| Formula | System | Theory | Remark | Result |
|---|---|---|---|---|
| hydroxylated rutile SnO2 (110) slab with 4.7 terminal OH/nm² and 4.7 bridging OH/nm² | reaction O-H* + Ru(EtCp)2 → O-Ru(EtCp)* + EtCpH (Ru(EtCp)2 = bis(ethylcyclopentadienyl)ruthenium), 1.29 nm² cell | optB88-vdW//r²SCAN+rVV10 | r2SCAN+rVV10 missed its lab check on barriers; sensitive to the slab's thickness | apparent activation energy relative to the separated reactants 0.84 eV |
| Ge(100)-(2×1), with one H on each dimer atom | reaction Ge-H* + MoOCl4 → Ge-MoOCl3* + HCl, 1.28 nm² cell | r²SCAN+rVV10 | this method missed its lab check on barriers; the path was followed in a higher electronic state | apparent activation energy relative to the separated reactants 0.02 eV |
| bare Ru(0001) | reaction Ru(EtCp)2 → C14H17Ru* + H* (by C-H scission; Ru(EtCp)2 = bis(ethylcyclopentadienyl)ruthenium) at a full inhibitor layer of 1-octanethiol (bound by OctSH → C8H17S* + ½ H2; 5.7 per nm²), 1.57 nm² cell | optB88-vdW//r²SCAN+rVV10 | not checked against measurements; from a constrained structure, not a true saddle; the inhibitors move aside, over an unknown barrier | apparent activation energy relative to the separated reactants 8.42 eV; reaction barrier from the adsorbed state 9.03 eV; transition-state energy difference between the inhibited and uninhibited surfaces (inhibited − uninhibited, each at its best site) 10.09 eV |
| hydroxylated monoclinic HfO2(-111) slab with a terminal OH density of 2.3 nm⁻² and a bridging OH density of 2.3 nm⁻² | reaction Hf(NMe2)4 → Hf(NMe2)3* + NMe2* (Hf(NMe2)4 = tetrakis(dimethylamido)hafnium) at a full inhibitor layer of (dimethylamino)trimethylsilane (bound by SiMe3(NMe2) + H* → SiC3H9* + C2H7N; 3.1 per nm²), 1.31 nm² cell | HSE06-D3(BJ)//r²SCAN+rVV10 | not checked against measurements; from a constrained structure, not a true saddle | apparent activation energy relative to the separated reactants 3.94 eV; reaction barrier from the adsorbed state 4.69 eV; transition-state energy difference between the inhibited and uninhibited surfaces (inhibited − uninhibited, each at its best site) 6.30 eV |
| Si0.5Ge0.5(100)-(2×1), with one H on each dimer atom | reaction Ge-H* + MoOCl4 → Ge-Cl* + MoHOCl3, 1.22 nm² cell | r²SCAN+rVV10 | this method missed its lab check on barriers; one random arrangement of the alloy | apparent activation energy relative to the separated reactants 0.00 eV |
| clean (110) surface of molybdenum | reaction MoO2Cl2 → MoO2Cl* + Cl* at a full inhibitor layer of (dimethylamino)dimethyl(octyl)silane (bound by SiMe2(nOct)(NMe2) → SiC12H28N* + ½ H2; 2.6 per nm²), 1.54 nm² cell | optB88-vdW//r²SCAN+rVV10 | not checked against measurements; the inhibitors move aside, over an unknown barrier; the top may be a constrained point on the way into the layer | apparent activation energy relative to the separated reactants 0.68 eV |
| TiN(111), with a full layer of O in the places of the next N, and H on one O in three, carrying the product of O-H* + Ru(dmbd)(CO)3 → O-Ru(CO)3(dmbd·H)* | reaction Ru(CO)3(dmbd·H)* + H2 → Ru(CO)2(dmbd·H)(H2)* + CO, 0.93 nm² cell | rev-vdW-DF2//r²SCAN+rVV10 | not checked against measurements | apparent activation energy relative to the separated reactants 0.46 eV; ΔE, separated reactants → separated products 0.66 eV |
| clean (111) surface of copper | reaction Ru(acac)2(CO)2 → C12H13O6Ru* + H* (by C-H scission; Ru(acac)2(CO)2 = bis(acetylacetonato)dicarbonylruthenium), 1.48 nm² cell | rev-vdW-DF2//r²SCAN+rVV10 | r2SCAN+rVV10 missed its lab check on barriers | apparent activation energy relative to the separated reactants 0.48 eV |
| hydroxylated monoclinic ZrO2(-111), with 4.5 bridging OH per nm², carrying the product of O-H* + Ru(dmpd)2 → O-Ru(dmpd)* + Hdmpd | reaction Ru(dmpd)* + H2 → RuH* + Hdmpd, 1.33 nm² cell | HSE06-D3(BJ)//r²SCAN+rVV10 | not checked against measurements; the precursor's own reaction is doubtful | apparent activation energy relative to the separated reactants 0.44 eV; reaction energy to the adsorbed products, relative to the separated reactants 0.05 eV; overall energy change from isolated reactants to isolated products (with annealing of the surface) 3.04 eV |
| NH2/NH-terminated amorphous Si3N4 (4.3 NH2/nm², 4.3 NH/nm²) | reaction [C9H21NO3Si]H* + Hf(NMe2)4 → [C9H21NO3Si]Hf(NMe2)3* + HNMe2 (Hf(NMe2)4 = tetrakis(dimethylamido)hafnium) at a full inhibitor layer of (3-aminopropyl)triethoxysilane (bound by APTES → SiC9H22NO3* + H*; 1.7 per nm²), less one molecule per cell,, 1.16 nm² cell | rev-vdW-DF2//r²SCAN+rVV10 | not checked against measurements; its edge-sharing tetrahedra may be unusually reactive; one patch of a glass that a learned potential made; the slab has a lower form | apparent activation energy relative to the separated reactants 0.73 eV; reaction barrier from the adsorbed state 1.46 eV; reaction energy to the adsorbed products, relative to the separated reactants 0.15 eV; ΔE, separated reactants → separated products -0.14 eV |
| amorphous MoO3, OH coverage 4.1 nm⁻² (native MoOx model) | reaction MoCl5 → MoCl4* + Cl* at a full inhibitor layer of (dimethylamino)trimethylsilane (bound by SiMe3(NMe2) + H* → SiC3H9* + C2H7N; 2.7 per nm²), less one molecule per cell,, 1.46 nm² cell | optB88-vdW//r²SCAN+rVV10 | not checked against measurements; a structure isn't fully relaxed; a surface atom is drawn up, over an unknown barrier; from a constrained structure, not a true saddle; one patch of a glass that a learned potential made | apparent activation energy relative to the separated reactants -0.10 eV; reaction barrier from the adsorbed state 1.26 eV; transition-state energy difference between the inhibited and uninhibited surfaces (inhibited − uninhibited, each at its best site) 0.78 eV |
| wz-CoO(0001) with 5.7 bridging OH nm⁻², as a model of the native oxide on cobalt | reaction O-H* + HfCl4 → O-HfCl3* + HCl at a full inhibitor layer of (dimethylamino)trimethylsilane (bound by SiMe3(NMe2) + H* → SiC3H9* + C2H7N; 2.8 per nm²), less one molecule per cell,, 1.40 nm² cell | r²SCAN+rVV10 | not checked against measurements; from a constrained structure, not a true saddle; the products lie above the transition state | apparent activation energy relative to the separated reactants -2.39 eV; transition-state energy difference between the inhibited and uninhibited surfaces (inhibited − uninhibited, each at its best site) 0.13 eV |
| bare W(110) | reaction [C6H6N]* + Hf(MeCp)2Me(OMe) → Me* + [C6H6N]Hf(MeCp)2(OMe)* (Hf(MeCp)2Me(OMe) = methoxo(methyl)bis(methylcyclopentadienyl)hafnium) at a full inhibitor layer of aniline (bound by aniline → C6H6N* + ½ H2; 2.7 per nm²), 1.48 nm² cell | rev-vdW-DF2//r²SCAN+rVV10 | not checked against measurements; an unconfirmed saddle | apparent activation energy relative to the separated reactants 0.58 eV; reaction barrier from the adsorbed state 1.44 eV |
| Cu2O(100) with 5.6×10¹⁴ cm⁻² bridging OH (copper native oxide model) | reaction Ru(EtCp)2 → C14H17Ru* + H* (by C-H scission, and then H2O leaves to the gas; Ru(EtCp)2 = bis(ethylcyclopentadienyl)ruthenium) at a full inhibitor layer of 3-hexyne (bound by hexyne + H* → C6H11*; 2.8 per nm²), less one molecule per cell,, 1.43 nm² cell | optB88-vdW//r²SCAN+rVV10 | not checked against measurements | apparent activation energy relative to the separated reactants 0.28 eV; reaction barrier from the adsorbed state 1.60 eV; transition-state energy difference between the inhibited and uninhibited surfaces (inhibited − uninhibited, each at its best site) -0.21 eV; reaction energy to the adsorbed products, relative to the separated reactants 0.13 eV; ΔE, separated reactants → separated products 0.16 eV |
| amorphous Al2O3 with 7.2 OH per nm² after the reaction O-H* + Ru(EtCp)(dmpd) → O-Ru(EtCp)* + Hdmpd | reaction Ru(EtCp)* + H2 → RuH(EtCp)* + H* (with that H on an atom that held the fragment), 1.11 nm² cell | optB88-vdW//r²SCAN+rVV10 | not checked against measurements; one patch of a glass that a learned potential made; the slab has a lower form | apparent activation energy relative to the separated reactants 0.70 eV; reaction energy to the adsorbed products, relative to the separated reactants 0.26 eV |
| amorphous RuO2 film on Ru(0001) bearing 3.8 OH/nm² (model of the native oxide on Ru) | reaction O-H* + Hf(NMe2)4 → O-Hf(NMe2)3* + HNMe2 (Hf(NMe2)4 = tetrakis(dimethylamido)hafnium) at a full inhibitor layer of bis(dimethylamino)dimethylsilane (bound by SiMe2(NMe2)2 + H* → SiC4H12N* + C2H7N; 1.9 per nm²), less one molecule per cell,, 1.57 nm² cell | optB88-vdW//r²SCAN+rVV10 | not checked against measurements; from a constrained structure, not a true saddle; its electronic state is in doubt; one patch of a glass that a learned potential made; the products lie above the transition state | apparent activation energy relative to the separated reactants -3.28 eV; transition-state energy difference between the inhibited and uninhibited surfaces (inhibited − uninhibited, each at its best site) -0.06 eV |
| methylated a-SiO2 representing SiOCH, with surface densities of 2.8 nm⁻² for Si-CH3 and 1.4 nm⁻² for OH | reaction O-H* + Ru(acac)2(CO)2 → O-Ru(acac)(CO)2* + Hacac (Ru(acac)2(CO)2 = bis(acetylacetonato)dicarbonylruthenium) at a full inhibitor layer of (dimethylamino)trimethylsilane (bound by SiMe3(NMe2) + H* → SiC3H9* + C2H7N; 0.7 per nm²), 1.45 nm² cell | r²SCAN+rVV10 | not checked against measurements; from a constrained structure, not a true saddle; one patch of a glass that a learned potential made; the slab may have a lower form; the top may be a constrained point on the way into the layer | apparent activation energy relative to the separated reactants 0.78 eV; transition-state energy difference between the inhibited and uninhibited surfaces (inhibited − uninhibited, each at its best site) 0.48 eV |
| clean (111) surface of iridium | reaction Hf(NMe2)4 → C8H23HfN4* + H* (by C-H scission; Hf(NMe2)4 = tetrakis(dimethylamido)hafnium) at a full inhibitor layer of aniline (bound by aniline → aniline*; 1.3 per nm²), less one molecule per cell,, 1.59 nm² cell | optB88-vdW//r²SCAN+rVV10 | not checked against measurements | apparent activation energy relative to the separated reactants -1.86 eV; reaction barrier from the adsorbed state 0.64 eV; transition-state energy difference between the inhibited and uninhibited surfaces (inhibited − uninhibited, each at its best site) 0.63 eV; reaction energy to the adsorbed products, relative to the separated reactants -2.74 eV |
| bare W-terminated (0001) surface of WC | reaction [C6H6N]* + Ru(tmm)(CO)3 → [C6H6N]Ru(tmm)(CO)2* + CO (Ru(tmm)(CO)3 = tricarbonyl(trimethylenemethane)ruthenium) at a full inhibitor layer of aniline (bound by aniline → C6H6N* + ½ H2; 3.4 per nm²), less one molecule per cell,, 0.88 nm² cell | rev-vdW-DF2//r²SCAN+rVV10 | not checked against measurements; from a constrained structure, not a true saddle; the layer has a lower form | apparent activation energy relative to the separated reactants 0.82 eV; reaction barrier from the adsorbed state 2.42 eV |
| amorphous Si2N2O with 1.7 NH2, 3.4 OH and 3.4 NH per nm² | reaction O-H* + Ru(EtCp)2 → O-Ru(EtCp)* + EtCpH (Ru(EtCp)2 = bis(ethylcyclopentadienyl)ruthenium) at a full inhibitor layer of (dimethylamino)trimethylsilane (bound by SiMe3(NMe2) + H* → SiC3H9* + C2H7N; 2.5 per nm²), less one molecule per cell,, 1.18 nm² cell | ωB97M-V//r²SCAN+rVV10 | not checked against measurements; its edge-sharing tetrahedra may be unusually reactive; one patch of a glass that a learned potential made; the slab has a lower form | apparent activation energy relative to the separated reactants 2.17 eV; reaction barrier from the adsorbed state 3.08 eV; transition-state energy difference between the inhibited and uninhibited surfaces (inhibited − uninhibited, each at its best site) 0.73 eV; reaction energy to the adsorbed products, relative to the separated reactants 1.54 eV; ΔE, separated reactants → separated products 2.12 eV |
| clean (0001) surface of cobalt | reaction Ru(tmm)(CO)3 → Ru(tmm)(CO)2* + CO* (Ru(tmm)(CO)3 = tricarbonyl(trimethylenemethane)ruthenium) at a full inhibitor layer of butanal (bound by butanal → C4H7O* + ½ H2; 6.1 per nm²), 1.47 nm² cell | r²SCAN+rVV10 | not checked against measurements; from a constrained structure, not a true saddle; the inhibitors move aside, over an unknown barrier | apparent activation energy relative to the separated reactants 6.13 eV; reaction barrier from the adsorbed state 6.50 eV; transition-state energy difference between the inhibited and uninhibited surfaces (inhibited − uninhibited, each at its best site) 8.81 eV |
| clean c-TaN(100), distorted | reaction HfCl4 → HfCl4* (between the inhibitors) at a full inhibitor layer of 3-hexyne (bound by hexyne → C6H9* + ½ H2; 3.2 per nm²), less one molecule per cell,, 1.54 nm² cell | rev-vdW-DF2//r²SCAN+rVV10 | not checked against measurements; its electronic state is in doubt; the ideal slab's distortion is peculiar to this cell; the top may be a constrained point on the way into the layer | apparent activation energy relative to the separated reactants -0.25 eV; reaction barrier from the adsorbed state 0.70 eV |